Q: What does r2SCAN+rVV10 give for Ru(i) in Bi3SbTe6 in No. 166 (chemically ordered alloy)?
A: The closest ruthenium–tellurium distance, charge state +2 is 2.75 Å, the closest ruthenium–tellurium distance, charge state +1 is 2.77 Å, the closest ruthenium–antimony distance, charge state 0 is 2.76 Å and the closest ruthenium–antimony distance, charge state -2 is 2.46 Å.